DFT results

compound & symmetry & case & method & root-mean-square displacement of Cu along one axis at 298 K by PBEsol [Å] \\
\hline
orthorhombic RbAc$_2$CuTeSe$_3$ & #63 & element: Cu & PBEsol, harmonic & 0.160 \\
rhombohedral LuCuO$_2$ & #166 & element: Cu & PBEsol, harmonic & 0.128 \\